Simulation summary

The (101) surface plane of Cs<sub>2</sub>GeCl<sub>4</sub>Br<sub>2</sub> [I4/mmm] (11.9 Å thick layer) was studied in SCAN+rVV10, where its CBM depth below vacuum equals 4.27 eV.

Substitutional gallium on the silicon site in LuAuSi [P-6m2] (1-in-8 replacement) was studied in HSE06, where its average DOS within approximately ±0.4 eV of the Fermi level equals 0.137 states/eV per atom.

Within HSE06, the (11-20) surface plane of Pb<sub>4</sub>CdS<sub>3</sub>Se<sub>2</sub> [R3m] (8.3 Å thick layer) is found to have a surface energy γ of 0.18 J/m².

Within r2SCAN+D4, CaCu<sub>6</sub>O<sub>8</sub> [Fm-3m] is found to have an average DOS within approximately ±0.4 eV of the Fermi level of 0.446 states/eV per atom.

The (110) surface plane of HfZr<sub>3</sub>Au<sub>2</sub> [P4mm] (4.6 Å thick layer) was studied in HSE06 (remark: doubtful: it includes the strain energy of another functional's geometry), where its surface energy γ equals 1.87 J/m².

The (100) surface plane of Pb<sub>4</sub>SnSe<sub>2</sub>Te<sub>3</sub> [I4mm] (4.4 Å thick layer) was studied in HSE06, where its calculated band gap E<sub>g</sub> equals 1.76 eV.

Within rSCAN, substitutional iridium on the aluminum site in alpha2-Ti<sub>3</sub>Al (1-in-6 replacement) (remark: doubtful: it includes the strain energy of another functional's geometry) is found to have an energy of substitution of -0.05 eV.

Within PBEsol, substitutional europium on the lanthanum site in T′-La<sub>2</sub>CuO<sub>4</sub> [I4/mmm] (1-in-10 replacement) is found to have a cell length a of 3.951 Å, a c-axis lattice parameter of 12.43 Å, a mean distance between the dopant and its 4 nearest neighbours of 2.288 Å and a ΔV/V (per-atom volumes) of -1.090 %.

The (010) surface plane of LiFeAl<sub>2</sub>O<sub>6</sub> [C2/m] (4.2 Å thick layer) was studied in HISS (remark: not the ground state), where its CBM depth below vacuum equals 5.04 eV.

Pb<sub>5</sub>S<sub>2</sub>SeTe<sub>2</sub> [C2/m] was studied in HSE06, where its V/N equals 30.2 Å^3/atom.

Within MS0, the (110) surface plane of WNi<sub>2</sub>Cu [P4/mmm] (3.8 Å thick layer) is found to have an average DOS within approximately ±0.2 eV of the Fermi level of 1.034 states/eV per atom.

Within rev-vdW-DF2, a neutral platinum interstitial in HfPtSi [P2<sub>1</sub>/m] (simulation box of 36 atoms) is found to have an average DOS within approximately ±0.4 eV of the Fermi level of 0.348 states/eV per atom.

The (001) surface plane of FeSi-type PdGa (12.2 Å thick layer) was studied in N12, where its average DOS within approximately ±0.2 eV of the Fermi level equals 0.285 states/eV per atom.

Sc<sub>2</sub>AlNbO<sub>7</sub> [Cm] was studied in r2SCAN+rVV10 (remark: doubtful), where its directional harmonic mean hole mass ⟨1/m<sub>h</sub>*⟩⁻¹ equals 3.556 m₀.

A freestanding sheet of Hf<sub>2</sub>S<sub>3</sub>Te [C2/m] (number of layers: 4) was studied in HSE06+D3, where its CBM depth below vacuum equals 4.90 eV.

Pt<sub>7</sub>AlGe<sub>2</sub> [I4/mmm] was studied in r2SCAN+D3(BJ)-ATM, where its average DOS within approximately ±0.2 eV of the Fermi level equals 0.416 states/eV per atom.